Compound	System	Theory	Remark	Quadrupole coupling C_Q of ²H [MHz]	Field-gradient asymmetry η
amorphous InGaZnO4 cooled from the melt at 3 K/ps	H atom (neighbours Ga at 1.65 Å (which has 3 O), Zn at 1.71 Å (3 O); nearest O at 2.62 and 2.77 Å) at an O vacancy holding one H (charge +1; as H on metal; the missing O was bonded to 1 In, 1 Ga and 2 Zn; nearest metals Ga at 1.9 Å, Zn at 2.1 Å, Zn at 2.5 Å, In at 2.6 Å and Ga at 3.5 Å)	LAK on r²SCAN geometries	such values missed their lab check, which had only other elements; a learned potential made the glass	0.077	0.30